| Crystal | Space group | Case | Method | Remark | Ionization potential [eV] |
|---|---|---|---|---|---|
| cubic AsBaCu | P2$_1$3, No. 198 | (001) surface, 16.5 Å thick film | DFT (PBEsol) | - | 2.97 |
| orthorhombic OSiSr$_3$ | Pnma, No. 62 | (100) surface, 14.1 Å thick film | HSE06 hybrid DFT | - | 1.91 |
| trigonal HgSe$_2$TeZn$_2$ | P3m1, No. 156 | (11$\bar{2}$0) surface, 4.2 Å thick film | HISS | - | 6.35 |
| Hg2SSe | I-42d | (110) surface, 6.4 Å film | r2SCAN meta-GGA | - | 5.62 |
| rhombohedral tin sesquiselenide | R$\bar{3}$c, No. 167 | (0001) surface, 13.0 Å thick film | vdW-DF-cx | - | 4.76 |
| Ga2Al3As2Sb3 | R3m | (11-20) surface, 8.4 Å film | HSE06 hybrid DFT | - | 5.28 |
| CdMg$_5$S$_6$ | - | (010) film, ~11 Å thick ({110} of the parent cubic lattice) | DFT-LDA | - | 4.97 |
| hexagonal potassium iododichloride | P6$_3$/mmc, No. 194 | (11$\bar{2}$0) surface, 7.5 Å thick film | HSE06 hybrid DFT | - | 6.49 |
| Ga6PAs5 | C2 | (100) surface, 11.9 Å film | DFT (PBEsol) | - | 4.97 |
| monoclinic Pb$_2$S$_3$Se$_3$Sn$_4$ | P2/m, No. 10 | (110) surface, 10.8 Å thick film | r2SCAN meta-GGA | - | 4.69 |
| monoclinic GeSSe$_9$Sn$_4$ | Cm, No. 8 | sheet, 1 layer thick | DFT-LDA | doubtful | 6.10 |
| trigonal SiSn | P$\bar{3}$m1, No. 164 | (10$\bar{1}$0) surface, 7.3 Å slab, dangling bonds saturated with H | r2SCAN meta-GGA | - | 4.73 |
| Ga3Al2P4Sb | Imm2 | (010) surface, 4.0 Å film | HISS | - | 5.32 |
| rhombohedral Cd$_3$Mg$_2$SeTe$_4$ | R3m, No. 160 | (11$\bar{2}$0) surface, 6.8 Å thick film | HSE06 hybrid DFT | - | 5.98 |
| monoclinic HfSe$_4$Te | C2/m, No. 12 | sheet, 2-layer slab | optB88-vdW | - | 5.78 |
| niobium oxydibromide | - | point defect In$_{Nb}$ in a sheet, 1-in-8 replacement | r2SCAN meta-GGA | - | 5.84 |
| rhombohedral AsGa$_2$In$_2$N$_3$ | R3m, No. 160 | (11$\bar{2}$0) surface, 5.3 Å thick film | rev-vdW-DF2 | - | 5.13 |
| tetragonal Na$_2$RbSe$_4$Ta | I$\bar{4}$2m, No. 121 | (100) surface, 3.8 Å thick film | r2SCAN meta-GGA | - | 5.68 |
| Sr2SiO4 | Fddd | (010) surface, 7.6 Å film | r2SCAN+D3(BJ)-ATM | - | 5.12 |
| tetragonal Ba$_4$CaF$_{10}$ | I4/m, No. 87 | (101) surface, 10.2 Å thick film | DFT (PBEsol) | - | 7.05 |
| monoclinic Sb$_5$ScSe$_6$Te$_3$ | Cm, No. 8 | sheet, 2-layer slab | r2SCAN+rVV10 | doubtful | 4.15 |
| orthorhombic GeTe$_4$Ti | Cmc2$_1$, No. 36 | sheet, 1 layer thick | HSE06+D3(BJ) | - | 4.95 |
| triclinic Cs$_2$Ge$_2$Hg$_3$S$_8$ | P$\bar{1}$, No. 2 | (001) surface, 8.5 Å thick film | TM | - | 5.77 |
| tetragonal BeNaP | P4/nmm, No. 129 | (100) surface, 9.4 Å thick film | N12-SX | - | 3.88 |